Calculated properties

Q: What does DFT-r2SCAN give for V_N near the interfaces of Si3N4 on polar-terminated GaN (a-Si3N4/GaN(000-1) N-face, interface 2, 5.3 Å into the a-Si3N4, site bonded to 3 Si) (remark: one site in one model; includes a wider rearrangement of the stack; the defect moves or rebonds away from this site; not converged with the cell's size; the same calculation in HSE06 missed its lab check)?
A: The effective Hubbard correlation energy U of the defect at charge +2 is -0.77 eV.

Q: What does transition-state theory on rev-vdW-DF2//r2SCAN+rVV10 give for the reaction Mo(CO)6 → MoC6O6* (in which the surface's Si-N bond parts) on a-Si3N4 (F: 4.3 nm⁻², NH: 4.3 nm⁻²) (in-plane cell area 1.16 nm², pressure of the gas 10 Pa) (remark: this method missed its lab check on sticking probabilities; its edge-sharing tetrahedra may be unusually reactive; one patch of a glass that a learned potential made; the slab has a lower form; with estimated vibrations)?
A: The log10 of the net rate per site in s⁻¹ at 150 °C, for this reaction in the absence of competing ones is -18.3, the log10 of the net rate per site in s⁻¹ at 250 °C, for this reaction in the absence of competing ones is -14.7, the log10 of the net rate per site in s⁻¹ at 350 °C, for this reaction in the absence of competing ones is -12.3 and the log10 of the net rate per site in s⁻¹ at 450 °C, for this reaction in the absence of competing ones is -11.1.

Q: What does DFT-r2SCAN give for Ag at the Cu/SiO2 coincidence phase boundary, (111) plane of Cu against the O-terminated (0001) plane of α-quartz SiO2 (solute replacing the most compressed Cu atom, one per 0.66 nm², 4:1 surface-cell coincidence, 0° rotation, strain on SiO2 2.8% and 2.8%) (remark: not checked against measurements; an idealized interface, with no sites tried inside the SiO2)?
A: The E_seg relative to a substitutional site in bulk Cu (negative if bound) is 0.10 eV.

Task: estimate the DFT-r2SCAN result for the Ti-Ti pair (Ti on Al's site) in nickel monoaluminide (NiAl) in No. 221 (CsCl-type structure, 108-site supercell, pair separation 4.04 Å, lattice-site separation 4.05 Å, 2 shared host neighbors).
Answer: relaxation volume change ΔV_rel on pairing 0.1 Å3, maximum displacement d_max of the host atoms 0.03 Å, Bader charge on Ti 1.38 e, nearest Ti–Ni separation 2.48 Å and Ti off-site displacement 0.00 Å

Task: estimate the ωB97M-V//ωB97X-D3(BJ) result for the gas-phase dissociative electron attachment e⁻ + ReOCl2 → ReOCl⁻ + Cl (remark: not checked against measurements).
Answer: thermochemical threshold at 0 K 2.17 eV

Q: What does r2SCAN on HSE06 geometries give for the N interstitial (N_i) in HZO (HfZrO4) in No. 7 (polar orthorhombic phase, Hf and Zr in alternate (001) planes, charge +2, spin 1/2, about C1 symmetry, nucleus: Zr with 6 O at 2.06 to 2.25 Å and 1 N at 2.16 Å, 2.16 Å from the atom with the most spin) (remark: the isotropic part is numerically unsure by about 3 MHz; the isotropic part lacks core polarization; in a test radical the isotropic part was over 25% off the all-electron value)?
A: The ⁹¹Zr isotropic hyperfine coupling constant is 6.66 MHz.

Q: What does transition-state theory on ωB97M-V//r2SCAN+rVV10 give for the reaction O-H* + HfCp(NMe2)3 → O-Hf(C5H5)(NMe2)2* + HNMe2 (HfCp(NMe2)3 = (cyclopentadienyl)tris(dimethylamido)hafnium) at a full inhibitor layer of isopropanol (bound by iPrOH + OH* → C3H7O* + H2O; 5.0 per nm²) on a-HfO2 (6.7 OH/nm²) (in-plane cell area 1.19 nm², pressure of the gas 10 Pa) (remark: not checked against measurements; a surface atom is drawn up, over an unknown barrier; from a constrained structure, not a true saddle; one patch of a glass that a learned potential made; the final products' energy is unknown; with estimated vibrations)?
A: The log10 of the net rate per site in s⁻¹ at 150 °C, for this reaction in the absence of competing ones is -76.1, the log10 of the net rate per site in s⁻¹ at 250 °C, for this reaction in the absence of competing ones is -62.9 and the log10 of the net rate per site in s⁻¹ at 350 °C, for this reaction in the absence of competing ones is -54.0.

Q: What does scalar-relativistic ωB97M-V give for a free pair of neutral beryllium and cadmium atoms (lowest state identified, atoms colliding head-on, vs. initial relative kinetic energy) (remark: not checked against measurements)?
A: The distance of closest approach at 1 eV is 2.082 Å, the distance of closest approach at 3 eV is 1.762 Å, the distance of closest approach at 10 eV is 1.382 Å, the distance of closest approach at 30 eV is 1.067 Å, the distance of closest approach at 100 eV is 0.792 Å and the distance of closest approach at 300 eV is 0.568 Å.

Q: What does LC-ωPBE-D3(BJ)/SMD//B3LYP-D4 give for the aqueous cleavage of the B-N bond of B(OH)2-NHB(NH2)2 (a cluster model of boron nitride) by water (helped by H3PO4) (extra explicit waters: 3, etchant: 1 M, mechanism: associative, path: alternative to the lowest found) (remark: this method missed its lab check)?
A: The Gibbs free energy of activation ΔG‡ at 25 °C for the greatest climb from the reactants or any previously reached minimum is 45.3 kJ mol⁻¹.

Task: estimate the PBEsol ΔSCF on r2SCAN+rVV10 geometries result for an O atom (in C6H21HfN3O4Ta; bonded to H and Ta; donating an H bond to O; one of 3 alike) of the adsorbed product of the step Ta-O-H* + Hf(NMe2)4 → Ta-O-Hf(NMe2)3* + HNMe2 (earlier: TaCl5 binds at O-H and loses Cl as HCl, then H2O replaces the grafted group's Cl with OH, releasing HCl (four times)) on (101)-oriented α-cristobalite SiO2 with a single-silanol surface concentration of 4.9 × 10¹⁴ cm⁻² (surface coverage 0.61 nm⁻²) (remark: not checked against measurements; the product may have lower forms).
Answer: O 1s CLS relative to O coordinated to 2 H in an isolated H2O molecule -3.16 eV

Task: estimate the DD-r2SCAN result for substitutional S on the O site (S_O) in IGZO (InGaZnO4) in No. 10 (ordered cation arrangement, at the O site with 2 Ga and 2 Zn nearest neighbours, mean distance 2.03 Å, net magnetization 1 μB in charge state +1 and 0 μB in charge state 0, metastable structure in charge state 0) (remark: one charge is never the lowest (negative U); such barriers missed their lab check, and real ones can be far lower).
Answer: classical electron capture barrier at charge +1 from the configuration coordinate diagram 0.89 eV, electron capture barrier from Marcus theory (initial charge state +1) 1.21 eV, classical h⁺ capture barrier (CCD curve crossing, q_initial = 0) 0.18 eV and Marcus barrier for hole capture in charge state 0 0.10 eV

Q: What does RPBE + transition-state theory with r2SCAN vibrations give for AuAl in P21/m (0.2 at.% excess Al, cell with β = 92°) (remark: the same calculation in r2SCAN missed its lab check on diffusion in compounds; a lower path may exist)?
A: The local Arrhenius slope at 300 °C, as an activation energy, of the net-transport (not tracer) diffusivity of Au in the b direction is 0.96 eV, the log₁₀ of the b-axis Au diffusivity for net mass transport (not the tracer diffusivity) in cm²/s at 100 °C is -16.6, the log₁₀ of the b-axis Au diffusivity for net mass transport (not the tracer diffusivity) in cm²/s at 300 °C is -12.5 and the log₁₀ of the b-axis Au diffusivity for net mass transport (not the tracer diffusivity) in cm²/s at 400 °C is -11.2.

Task: estimate the r2SCAN+rVV10//rev-vdW-DF2 result for CH3NH* → CH3* + NH* on Si-terminated NiSi2(111) (remark: the same calculation in rev-vdW-DF2 missed its lab check).
Answer: intrinsic activation energy of the surface step, from the adsorbed reactant 2.84 eV

Q: What does DLPNO-CCSD(T)/CBS//B3LYP-D4 plus ωB97M-V/SMD solvation with no outer waters and a literature proton hydration energy give for the acid ionization [Zn(SO4)(H2O)5](aq) ⇌ H⁺(aq) + [Zn(SO4)(OH)(H2O)4]⁻(aq) (ligand, in any protonation state: sulfate) (remark: the same calculation in ωB97M-V/SMD missed its lab check; the method's mean absolute error on like measurements is 4.4 log units)?
A: The acidity constant pK_a at 25 °C is 12.1.

Task: estimate the HSE06 on r2SCAN geometries result for P-doped SnO2 (P42/mnm, 6.25% of Sn sites substituted, 1.7×10²¹ cm⁻³) (neutral dopants in a periodic supercell, undoped r2SCAN lattice parameters, without SOC) (remark: this method missed its lab check; the Fermi level is uncertain).
Answer: Fermi level relative to the valence band maximum 3.912 eV and increase in the optical absorption threshold energy 1.321 eV

Q: What does ωB97M-V/SMD//B3LYP-D4 give for the third intermediate in the aqueous cleavage of the Si-N bond of Si(NH2)F2-NHSiH3 (a cluster model of silicon nitride) by H3PO4 (3 further explicit waters, etchant at 1 mol/L, associative path; at this point: adduct)?
A: The Si-N Wiberg bond order (bond to the leaving group) is 0.47, the charge of the central Si in Knizia's intrinsic atomic orbital scheme is 1.89 e and the IAO atomic charge on the departing N atom is -0.92 e.

Q: What does CCSD(T)//ωB97X-D3(BJ) give for the dissociation of gaseous GaI into Ga and I atoms (remark: not checked against measurements)?
A: The 0 K bond dissociation energy is 3.37 eV.

Task: estimate the a mean-field microkinetic model on rev-vdW-DF2 (worse than guessing on published processes) result for thermal ALD of WSi2 on Si-terminated tetragonal WSi2(112) using W(CO)6, SiHCl3 and H2 in sequence (doses: 10 Pa for 2 s then 100 Pa for 10 s then 100 Pa for 10 s, with 5 s purges) (remark: this model missed its lab check; growth from the precursor alone may be false; the model has no sink for the precursor's carbon, so any that stays limits growth; no growth of WSi2, with solid C favoured; that may be false, as this functional puts deposition too far uphill).
Answer: net Si GPC at 100 °C 0.00 atoms/nm² and net W GPC at 100 °C 0.00 atoms/nm²

Q: What does r2SCAN ΔSCF give for the F–Zn complex (F_O–Zn_In) in bixbyite indium oxide (charge 0, on the In site with 6 O at 2.13 to 2.23 Å, atom: Zn with 5 O at 2.04 to 2.23 Å and 1 F at 2.61 Å, part of the defect) (remark: such values missed their lab check, which had only other elements)?
A: The Zn 2p BE shift referenced to the zinc-on-indium defect with charge -1 is 0.58 eV, the Zn 2p BE shift due to initial-state effects, relative to the Zn-on-In defect at q = -1 is 0.65 eV and the final-state relaxation contribution to the Zn 2p BE shift (reference: Zn on the In sublattice at charge -1) is -0.07 eV.

Task: estimate the DFT-r2SCAN result for Co segregant at the Ta-terminated Cu(111)/WC-type TaN(0001) coincidence interface (solute at the most open of the Cu sites, 0.66 nm² of interface per solute, matching 4:3 surface unit cells, rotated 30°, TaN at -0.6% and -0.6% strain) (remark: not checked against measurements; an idealized interface, with no sites tried inside the TaN).
Answer: E_seg relative to a substitutional site in bulk Cu (negative if bound) -0.30 eV

Q: What does rev-vdW-DF2 give for Ru(0001) with adsorbed CH2CNHCH?
A: The minimum bond length from adsorbed-species carbon to surface ruthenium is 2.02 Å, the minimum bond length from adsorbed-species nitrogen to surface ruthenium is 2.21 Å, the largest C-H bond length inside the adsorbate is 1.10 Å, the largest C-N bond length inside the adsorbate is 1.42 Å, the r(N–H) within the adsorbate is 1.03 Å and the C–C bond distance in the adsorbate is 1.43 Å.

Task: estimate the HSE06 on r2SCAN+rVV10 geometries result for magnesium and zirconium co-doped zinc blende GaN, 8.33 at.% Mg and 8.33 at.% Zr on the cation sublattice (cell and ions relaxed to zero stress, single Ga40Mg4Zr4N48 SQS cell) (remark: not checked against measurements).
Answer: E − E_wz 25.1 meV per formula unit

Task: estimate the scalar-relativistic MP2 result for a free pair of neutral sulfur and thallium atoms (state: lowest found, energy reference: free atoms) (remark: not checked against measurements; lacks spin-orbit coupling, which matters here).
Answer: energy relative to the separated atoms at R = 1 Å 146.9 eV, energy relative to the separated atoms at R = 1.1 Å 94.17 eV, energy relative to the separated atoms at R = 1.2 Å 61.02 eV, energy relative to the separated atoms at R = 1.3 Å 39.41 eV, energy relative to the separated atoms at R = 1.4 Å 24.97 eV and energy relative to the separated atoms at R = 1.5 Å 15.20 eV

Task: estimate the r2SCAN + T-matrix and Boltzmann transport result for substitutional Sn on the Ga site (Sn_Ga) in corundum-type gallium oxide (q = +1, n_def = 1 × 10²⁰ cm⁻³, no scattering by free carriers) (remark: this method missed its lab check on dopants that give free carriers; the defect's scattering is probably a little low).
Answer: average rate of phonon scattering by defects at 1.5 THz from bond-stiffness changes alone 0.14 ns⁻¹, average rate of phonon scattering by defects at 2 THz from bond-stiffness changes alone 0.53 ns⁻¹, average rate of phonon scattering by defects at 3 THz from bond-stiffness changes alone 4.0 ns⁻¹, average rate of phonon scattering by defects at 4 THz from bond-stiffness changes alone 16 ns⁻¹, average rate of phonon scattering by defects at 6 THz from bond-stiffness changes alone 13 ns⁻¹ and average rate of phonon scattering by defects at 8 THz from bond-stiffness changes alone 43 ns⁻¹

Task: estimate the r2SCAN ΔSCF on r2SCAN+rVV10 geometries result for a Si atom (in C5H16NSi, which has no bond to the surface; bonded to 3 C and N) of reacted SiMe3(NMe2) (turned into C5H16NSi (with H from the slab, with no bond to the surface)) on hydroxylated anatase TiO2(001), with 4.7 terminal OH per nm² (coverage 0.78 per nm²) (remark: not checked against measurements; the real surface's full reconstruction is left out; other products may be lower).
Answer: E_B(Si 2p3/2) − E_B(Si 2p3/2, Si bonded to N and 3 C in SiMe3(NMe2) gas) 1.50 eV, initial-state part of the Si 2p3/2 shift (relative to Si bonded to N and 3 C in gaseous SiMe3(NMe2)) 2.38 eV and final-state (screening) part of the Si 2p3/2 shift (relative to Si bonded to N and 3 C in gaseous SiMe3(NMe2)) -0.88 eV

Task: estimate the optB88-vdW//rev-vdW-DF2 result for SiH3N(C(CH3)(NCH(CH3)2))(CH(CH3)2) adsorbed on Co(0001) (remark: the same calculation in rev-vdW-DF2 missed its lab check on binding energies; some starts fell apart, so it may be short-lived).
Answer: Gibbs free energy change on adsorption (harmonic) at 200 °C and 10 Pa 0.62 eV, Gibbs free energy change on adsorption (harmonic) at 300 °C and 10 Pa 0.90 eV and Gibbs free energy change on adsorption (harmonic) at 400 °C and 10 Pa 1.17 eV

Task: estimate the ωB97M(2)//PBE0-D3(BJ) result for the gas-phase reaction TeF2 + H2O → TeF(OH) + HF (remark: not checked against measurements; the barrier from the reactants' complex may be much higher).
Answer: single-step enthalpy of the transition state relative to separated reactants at 298 K 20.9 kJ mol⁻¹

Task: estimate the PBEsol + transition-state theory with r2SCAN vibrations result for Si on Pd's site paired with one Pd vacancy in palladium silicide (Pd2Si) in No. 189 (remark: the same calculation in r2SCAN missed its lab check on diffusion in compounds; its lowest form is 2 × Pd vacancy plus Si interstitial; the vibrations may not be converged with the k-points; a lower path may exist; the crystal distorts easily, so it may depend on the cell; may be far off, as the crystal is nearly unstable).
Answer: base-10 logarithm of the point-defect diffusivity (cm²/s) at 300 °C for migration within the basal plane -12.3

Q: What does ωB97X-D3(BJ) give for the transition state of the gas-phase reaction MoH2Cp2 + HOSiH2OSiH2OH → MoH(OSiH2OSiH2OH)Cp2 + H2 (singlet path; path: proton relay through the neighboring OH; second reactant: a molecular model of a pair of neighbouring silanols; surface modeled: silica)?
A: The breaking Mo–H bond length is 2.32 Å, the Mayer bond order of the scissile molybdenum–hydrogen bond is 0.20, the H-O distance (shorter breaking bond) is 0.99 Å, the H-O Mayer bond order (shorter breaking bond) is 0.86, the H-O distance (longer breaking bond) is 1.76 Å and the H-O Mayer bond order (longer breaking bond) is 0.04.

Task: estimate the ωB97M-V/SMD//B3LYP-D4 result for the aqueous reaction in which the HO2⁻ anion oxidizes the germanium–silicon bond of the SiGe model cluster GeH2(OH)-SiH3 (extra explicit H2O: 3, etchant: 1 mol/L, reaction type: multistep oxidation) (remark: this method missed its lab check).
Answer: electronic energy of the entrance-channel complex relative to the separated-reactant asymptote -36.7 kJ mol⁻¹, electronic energy of the first transition structure (Si–O formation accompanied by H transfer) measured from the reactants at infinite separation -24.1 kJ mol⁻¹, electronic energy of the intermediate relative to the separated reactants (with the bond whole) -52.5 kJ/mol, electronic energy of the second transition state relative to the separated reactants (Ge-O forms, Ge-Si breaks and O-O breaks) -27.4 kJ/mol and electronic energy change from the isolated reactants to the product complex -514.1 kJ mol⁻¹

Q: What does HSE06 on r2SCAN geometries give for an O atom (bonded to 2 In and 1 Ga at 1.90 to 2.22 Å) in amorphous In-Ga-Zn oxide (In:Ga:Zn = 1:3:2) (defect-free, quenched sample 2) (remark: such values missed their lab check; a learned potential made the glass)?
A: The ¹⁷O quadrupolar coupling constant C_Q is 5.41 MHz.

Task: estimate the DFT-r2SCAN result for H_O (one H on an O site) in amorphous In-Ga-Zn oxide with In:Ga:Zn = 5:1:3 (Zn–H–In bridge in charge state -1, Zn–H 1.77 Å, H–In 1.84 Å, min. H···O separation 2.33 Å) (remark: a learned potential made the glass; this method's wavenumbers just missed their lab check).
Answer: highest harmonic vibrational frequency of H 1472 cm-1 and Bader charge on H -0.48 e